| Crystal | System | Theory | Remark | Total electron-impact ionization cross section at 100 eV [Å²] | Total electron-impact ionization cross section at 200 eV [Å²] | Total electron-impact ionization cross section at 500 eV [Å²] | Total electron-impact ionization cross section at 1000 eV [Å²] |
|---|---|---|---|---|---|---|---|
| gaseous ReO2Cl | name: chlorodioxorhenium | binary-encounter-Bethe (BEB) theory on Hartree-Fock orbitals with an ωB97M-V threshold | not checked against measurements; Hartree-Fock's electronic state may differ from DFT's | 9.16 | 7.72 | 4.75 | 2.94 |
| gaseous ScBr3 | name: scandium tribromide | binary-encounter-Bethe (BEB) theory on Hartree-Fock orbitals with an ωB97M-V threshold | not checked against measurements; Hartree-Fock's electronic state may differ from DFT's | 13.7 | 10.4 | 5.88 | 3.51 |
| gaseous SiH3(OiPr) | name: isopropoxysilane | binary-encounter-Bethe (BEB) theory on Hartree-Fock orbitals with an ωB97M-V threshold | not checked against measurements | 12.8 | 10.3 | 6.02 | 3.65 |
| gaseous SbO2(OH) | name: hydroxodioxoantimony | binary-encounter-Bethe (BEB) theory on Hartree-Fock orbitals with an ωB97M-V threshold | not checked against measurements | 7.66 | 6.50 | 4.03 | 2.49 |
| gaseous HfCl3Br | name: bromotrichlorohafnium | binary-encounter-Bethe (BEB) theory on Hartree-Fock orbitals with an ωB97M-V threshold | not checked against measurements; Hartree-Fock's electronic state may differ from DFT's | 15.4 | 11.9 | 6.85 | 4.12 |
| gaseous NbH5 | name: niobium pentahydride | binary-encounter-Bethe (BEB) theory on Hartree-Fock orbitals with an ωB97M-V threshold | not checked against measurements; Hartree-Fock's electronic state may differ from DFT's | 7.01 | 5.36 | 3.06 | 1.84 |
| gaseous [InBr3]2 | name: indium tribromide dimer | binary-encounter-Bethe (BEB) theory on Hartree-Fock orbitals with an ωB97M-V threshold | not checked against measurements | 27.3 | 21.2 | 12.3 | 7.49 |
| gaseous NiCl2(OH2) | name: aquadichloronickel | binary-encounter-Bethe (BEB) theory on Hartree-Fock orbitals with an ωB97M-V threshold | not checked against measurements; Hartree-Fock's electronic state may differ from DFT's | 11.0 | 9.06 | 5.60 | 3.49 |
| gaseous PbH4 | name: lead tetrahydride | binary-encounter-Bethe (BEB) theory on Hartree-Fock orbitals with an ωB97M-V threshold | not checked against measurements; too low, as an outer core shell is left out | 5.72 | 4.07 | 2.19 | 1.28 |
| gaseous GaH2(OEt) | name: ethoxodihydridogallium | binary-encounter-Bethe (BEB) theory on Hartree-Fock orbitals with an ωB97M-V threshold | not checked against measurements | 10.7 | 8.75 | 5.38 | 3.36 |
| gaseous PH3 | name: phosphine | binary-encounter-Bethe (BEB) theory on Hartree-Fock orbitals with an ωB97M-V threshold | not checked against measurements | 4.47 | 3.30 | 1.83 | 1.08 |
| gaseous SbO2Cl | name: chlorodioxoantimony | binary-encounter-Bethe (BEB) theory on Hartree-Fock orbitals with an ωB97M-V threshold | not checked against measurements | 8.69 | 7.14 | 4.30 | 2.63 |
| gaseous TaF5(py) | name: pentafluoro(pyridine)tantalum | binary-encounter-Bethe (BEB) theory on Hartree-Fock orbitals with an ωB97M-V threshold | not checked against measurements; Hartree-Fock's electronic state may differ from DFT's | 17.9 | 15.8 | 10.1 | 6.38 |
| gaseous SiCl3(OSiH3) | name: trichloro(siloxy)silane | binary-encounter-Bethe (BEB) theory on Hartree-Fock orbitals with an ωB97M-V threshold | not checked against measurements | 15.5 | 12.2 | 7.06 | 4.25 |
| gaseous MoO2Cl(OiPr) | name: chloro(isopropoxo)dioxomolybdenum | binary-encounter-Bethe (BEB) theory on Hartree-Fock orbitals with an ωB97M-V threshold | not checked against measurements; Hartree-Fock's electronic state may differ from DFT's | 17.2 | 14.4 | 8.77 | 5.40 |
| gaseous Si(O)HBr | name: bromohydridooxosilicon | binary-encounter-Bethe (BEB) theory on Hartree-Fock orbitals with an ωB97M-V threshold | not checked against measurements | 8.05 | 6.33 | 3.68 | 2.22 |
| gaseous GaCl2(OH) | name: dichloro(hydroxo)gallium | binary-encounter-Bethe (BEB) theory on Hartree-Fock orbitals with an ωB97M-V threshold | not checked against measurements | 9.80 | 8.06 | 4.97 | 3.11 |
| gaseous HfClBr3 | name: tribromochlorohafnium | binary-encounter-Bethe (BEB) theory on Hartree-Fock orbitals with an ωB97M-V threshold | not checked against measurements; Hartree-Fock's electronic state may differ from DFT's | 16.6 | 12.6 | 7.19 | 4.31 |
| gaseous IF3 | name: iodine trifluoride | binary-encounter-Bethe (BEB) theory on Hartree-Fock orbitals with an ωB97M-V threshold | not checked against measurements | 6.58 | 5.87 | 3.79 | 2.39 |
| gaseous Ti(CF3)Cl3 | name: trichloro(trifluoromethyl)titanium | binary-encounter-Bethe (BEB) theory on Hartree-Fock orbitals with an ωB97M-V threshold | not checked against measurements; Hartree-Fock's electronic state may differ from DFT's | 15.1 | 12.7 | 7.85 | 4.87 |
| gaseous IrOCl | name: chlorooxoiridium | binary-encounter-Bethe (BEB) theory on Hartree-Fock orbitals with an ωB97M-V threshold | not checked against measurements; Hartree-Fock's electronic state may differ from DFT's | 8.74 | 7.24 | 4.41 | 2.71 |
| gaseous SnMe2Cl2 | name: dichlorodimethyltin | binary-encounter-Bethe (BEB) theory on Hartree-Fock orbitals with an ωB97M-V threshold | not checked against measurements | 14.7 | 11.3 | 6.47 | 3.88 |
| gaseous ZnF(NH2) | name: amidofluorozinc | binary-encounter-Bethe (BEB) theory on Hartree-Fock orbitals with an ωB97M-V threshold | not checked against measurements | 6.14 | 5.53 | 3.72 | 2.42 |
| gaseous RuO2 | name: ruthenium dioxide | binary-encounter-Bethe (BEB) theory on Hartree-Fock orbitals with an ωB97M-V threshold | not checked against measurements; its ionization threshold is unsure; Hartree-Fock's electronic state may differ from DFT's | 7.18 | 6.22 | 3.94 | 2.46 |